At the MS-PBEl level, a neutral Zr vacancy in Zr3PtCu2Al3 (space group P31m) (27-atom cell) shows a N(E) within ~0.4 eV of EF of 0.629 states/eV per atom. At the GGA-PBEsol level, a neutral Pd vacancy in VPt6Pd (space group P4/mmm) (32-atom cell) shows a N(E) within ~0.4 eV of EF of 1.079 states/eV per atom. According to v2-sregTM, Ti4N2PSb (space group P-6m2) has a N(E) within ~0.4 eV of EF of 0.546 states/eV per atom. According to vdW-DF2, Sc5Se4S (space group I4/m) has a N(E) within ~0.4 eV of EF of 0.569 states/eV per atom. According to rVV10, Bi3Se4 (space group R-3m) has a N(E) within ~0.4 eV of EF of 0.410 states/eV per atom. At the GGA-PBEsol level, a neutral Nb-on-Zr antisite (next to 3 C and 3 N) in Zr4NbCN4 (space group R-3m) (30-atom cell) (remark: doubtful: it relaxed to a cell whose proportions differ from the given one's by over 8%) shows a N(E) within ~0.4 eV of EF of 0.333 states/eV per atom. At the r²SCAN level, MnFe2Si (space group Fm-3m) shows a N(E) within ~0.4 eV of EF of 0.722 states/eV per atom, a near-EF spin polarization of 93.94 % and a max. atomic spin moment ms of 2.831 Bohr magnetons. At the r2SCAN+rVV10 level, Au substituting for Ni (site 2 of 5) in TiNi12Sb3 (space group P4/mmm) (x_Au = 4.17%) shows a N(E) within ~0.4 eV of EF of 0.686 states/eV per atom. At the HSE12 level, Cu8In3Sn (space group Cm) shows a N(E) within ~0.4 eV of EF of 0.140 states/eV per atom. At the HSE03 level, ScHfAg (space group Pnma) shows a N(E) within ~0.4 eV of EF of 0.928 states/eV per atom. According to HISS, NbMoN2 (space group Pmma) has a N(E) within ~0.4 eV of EF of 0.339 states/eV per atom. According to r²SCAN, SrPtGa (space group P63/mmc) has a N(E) within ~0.4 eV of EF of 0.552 states/eV per atom. According to r²SCAN, a neutral Ne interstitial in Ag2GaAl6 (space group C2/m) (27-atom cell) has a N(E) within ~0.4 eV of EF of 0.315 states/eV per atom. At the GGA-PBEsol level, a neutral Al-on-Mo antisite (next to 4 Al, 2 Cu and 8 Mo) in Mo5CuAl2 (space group P-4m2) (supercell size: 32 atoms) shows a N(E) within ~0.4 eV of EF of 0.608 states/eV per atom. According to GGA-PBEsol, a neutral Rh-on-Ge antisite (9-fold site) in BaRh6Ge4 (space group P-6m2) (33-atom cell) has a N(E) within ~0.4 eV of EF of 0.630 states/eV per atom. At the optPBE-vdW level, a neutral Zn vacancy (site 2 of 3) in Sr2Au3Zn4Sn (space group P-4m2) (30-atom cell) shows a N(E) within ~0.4 eV of EF of 0.424 states/eV per atom. According to SCAN+rVV10, Ir substituting for vanadium in A15 V3Sn (sublattice concentration 1/24) has a N(E) within ~0.4 eV of EF of 1.042 states/eV per atom. According to r2SCAN+SOC, a neutral In-site vacancy (next to 3 Ag, 3 Au, 3 In and 2 Ni) in NiAuAgIn2 (space group P3m1) (supercell size: 30 atoms) has a N(E) within ~0.4 eV of EF of 0.489 states/eV per atom. According to SCAN, a neutral N interstitial defect in Mg15Bi (space group P-6m2) (supercell size: 32 atoms) has a N(E) within ~0.4 eV of EF of 0.401 states/eV per atom. According to GGA-PBEsol, Si substituting for In in MAX-phase Zr2InN (sublattice concentration 1/8) has a N(E) within ~0.4 eV of EF of 0.395 states/eV per atom. At the r²SCAN level, Lu6IrTe2 (space group P-62m) shows a N(E) within ~0.4 eV of EF of 0.792 states/eV per atom and a highest zone-center phonon frequency of the computed cell of 138.2 1/cm. At the HSE12 level, Au substituting for Pd (site 1 of 3) in Ba4Pd3Cu (space group Pmm2) (sublattice concentration 1/12) shows a N(E) within ~0.4 eV of EF of 0.415 states/eV per atom. At the GGA-PBEsol level, a neutral B-site vacancy in SrRu2BGe2 (space group P4/mmm) (supercell size: 24 atoms) shows a N(E) within ~0.4 eV of EF of 0.324 states/eV per atom. At the r2SCAN+SOC level, a Ca4Ir(001) slab (space group I41/amd) (4.0 Å thick layer) shows a N(E) within ~0.4 eV of EF of 0.646 states/eV per atom. According to PBEsol+D3(BJ), L12 TaRh3 has a N(E) within ~0.4 eV of EF of 0.571 states/eV per atom. According to GGA-PBEsol, Nb2RuB2 (space group P4/mnc) has a N(E) within ~0.4 eV of EF of 0.564 states/eV per atom. At the r2SCAN+rVV10 level, a neutral H interstitial in Nb2Mo3 (space group P4/mmm) (40-atom cell) shows a N(E) within ~0.4 eV of EF of 0.550 states/eV per atom. At the r2SCAN+D3(BJ) level, TiPt2S2Se4 (space group P-3m1) shows a N(E) within ~0.4 eV of EF of 0.300 states/eV per atom. According to MN12-SX, B substituting for C (site 2 of 8) in MoSi7C8 (space group P3m1) (x_B = 12.5%) has a N(E) within ~0.4 eV of EF of 0.111 states/eV per atom. At the optB86b-vdW level, ZrTi2N3 (space group P-3m1) shows a N(E) within ~0.4 eV of EF of 0.378 states/eV per atom. According to N12, Mg substituting for Si in Co2AlSi2 (space group P-3m1) (8.33% Mg) has a N(E) within ~0.4 eV of EF of 0.438 states/eV per atom. At the HSE level, Rh substituting for Ir in Y2Ir3Zn (space group R-3m) (1 in 12) shows a N(E) within ~0.4 eV of EF of 0.502 states/eV per atom.